{"formula": "K6OSe2", "sg": "P-3m1, no. 164", "xc": "r²SCAN+rVV10", "theoretical E_g^dir [eV]": 2.11}
{"formula": "LiFe2P3O10", "sg": "P2_1/m, no. 11", "xc": "r²SCAN+U", "CBM effective mass [mₑ]": 36.00}
{"formula": "HfTi2B6", "sg": "P6/mmm, no. 191", "xc": "r²SCAN", "volume [Å^3/atom]": 9.0}
{"formula": "Ca2AuGe", "sg": "P2_1/m, no. 11", "xc": "r²SCAN", "reflectivity (450 nm) [%]": 46, "reflectivity (550 nm) [%]": 54, "reflectivity (633 nm) [%]": 55, "reflectivity (650 nm) [%]": 56}
{"formula": "TiCl3", "sg": "P-1, no. 2", "xc": "r²SCAN+U+rVV10", "K_0 [GPa]": 18}
{"formula": "Rb2Pd2NpSe4", "sg": "C2/m, no. 12", "xc": "r²SCAN+rVV10", "magnitude of the Np spin magnetic moment with spin-orbit coupling [Bohr magnetons]": 2.96}
{"formula": "Ca2RuPt3Si4", "sg": "P-4m2", "xc": "r²SCAN", "bandwidth of hyperbolic dispersion [eV]": 0.00, "average interband ε₂ between 800 and 2500 nm": 33}
{"formula": "BaAg2Zn4", "sg": "I4/mmm, no. 139", "xc": "r²SCAN", "volume [Å^3/atom]": 19.3}
{"formula": "Cs2AgAuCl6", "sg": "Fm-3m", "xc": "r²SCAN+rVV10", "real part of the dielectric constant at a wavelength of 633 nm": -0.24, "Im(ε) at 633 nm": 1.6}
{"formula": "La2MgRhO6", "sg": "P-1, no. 2", "xc": "HSE06", "theoretical E_g^dir [eV]": 1.47}
{"formula": "CeDyS3", "sg": "Pnma, no. 62", "xc": "r²SCAN", "effective electron mass in the b direction [mₑ]": 0.46, "electron effective mass along c [mₑ]": 0.57, "electron effective mass along [100] [mₑ]": 0.59}
{"formula": "ScHfNi2Sb2", "sg": "I-42d", "xc": "r²SCAN", "real part of the dielectric constant at a wavelength of 633 nm": 16, "Im(ε) at 633 nm": 10}
{"formula": "Y3Ni8Ir", "sg": "R-3m", "xc": "r²SCAN", "mean Bader atomic volume of yttrium [Å^3]": 14.1, "mean Bader atomic volume of nickel [Å^3]": 13.7, "mean Bader atomic volume of iridium [Å^3]": 21.9}
{"formula": "Ra2HgO2Br2", "sg": "C2/m, no. 12", "xc": "r²SCAN+rVV10", "avg. Bader charge (Ra) [e]": 1.61, "avg. Bader charge (Hg) [e]": 0.82, "avg. Bader charge (O) [e]": -1.23, "avg. Bader charge (Br) [e]": -0.79}
{"formula": "Ag5Zn7", "sg": "C2/m, no. 12", "xc": "r²SCAN", "elastic tensor component C46 [GPa]": -3.8}
{"formula": "Na2NpBr6", "sg": "P4_2/mnm, no. 136", "xc": "r²SCAN+rVV10", "magnitude of the Np spin magnetic moment with spin-orbit coupling [Bohr magnetons]": 2.82, "total spin magnetic moment with spin-orbit coupling [μB per formula unit]": 2.88}
{"formula": "Sc2MgPd2Zn2", "sg": "C2/m, no. 12", "xc": "r²SCAN", "Sc 3d electron count per atom (filled states)": 1.9, "band center ε_3d − E_F of occupied Sc states [eV]": -1.90, "Pd 4d electron count per atom (filled states)": 9.4, "band center ε_4d − E_F of occupied Pd states [eV]": -3.59, "Zn 3d electron count per atom (filled states)": 10, "band center ε_3d − E_F of occupied Zn states [eV]": -7.38}
{"formula": "MgFe4(PO4)4", "sg": "P1", "xc": "r²SCAN+U", "avg. Bader charge (Mg) [e]": 1.77, "avg. Bader charge (Fe) [e]": 1.74, "avg. Bader charge (P) [e]": 3.88, "avg. Bader charge (O) [e]": -1.52}
{"formula": "Nb5Si3N", "sg": "P6_3/mcm, no. 193", "xc": "r²SCAN", "elastic tensor component C11 [GPa]": 416, "elastic tensor component C12 [GPa]": 137, "elastic tensor component C13 [GPa]": 130, "elastic tensor component C33 [GPa]": 338, "elastic tensor component C44 [GPa]": 125}
{"formula": "Y6IrI10", "sg": "P-1, no. 2", "xc": "r²SCAN+rVV10", "mean Bader atomic volume of yttrium [Å^3]": 16.8, "mean Bader atomic volume of iridium [Å^3]": 40.8, "mean Bader atomic volume of iodine [Å^3]": 48.1}
{"formula": "C5H7Br2ClN2O", "sg": "P2_1/c, no. 14", "xc": "r²SCAN+rVV10", "electron DOS mass m_de [mₑ]": 6.9, "effective density of states at the conduction band edge at 300 K [cm⁻³]": 4.5e+20, "energy of the next conduction band above the lowest one [eV]": 0.00, "hole effective mass [mₑ]": 2.5, "hole density-of-states effective mass [mₑ]": 3.9, "effective density of states for holes at T = 300 K [cm⁻³]": 2e+20}
{"formula": "YNb2Ni9", "sg": "R-3m", "xc": "r²SCAN", "μ_0M_s [T]": 0.19, "spin polarization at E_F [%]": -14}
{"formula": "Li2Ag2Au2InAl", "sg": "P-4m2, no. 115", "xc": "r²SCAN", "ε_2 at 0.5 eV excluding the intraband (Drude) term": 57, "ε_2 at 0.75 eV excluding the intraband (Drude) term": 53, "ε_2 at 1 eV excluding the intraband (Drude) term": 24, "ε_2 at 1.25 eV excluding the intraband (Drude) term": 11, "ε_2 at 1.5 eV excluding the intraband (Drude) term": 6.3, "ε_2 at 2 eV excluding the intraband (Drude) term": 5.4}
{"formula": "Sr2PdZn3Ge4", "sg": "P-4m2, no. 115", "xc": "r²SCAN", "ΔE_f [eV atom⁻¹]": -0.47}